Calculated properties

We ran HSE06 hybrid DFT on a (11-20) film of Pt7Ni2 (about 7 Å thick ({211} on the underlying cubic axes), with Ir for the outermost Pt) and found that its DOS near E_F (about ±0.2 eV) is 0.472 states/eV per atom, its spin polarisation in the vicinity of the Fermi level is 3.82 % and its highest spin magnetic moment among all atomic sites is 1.445 μ_B.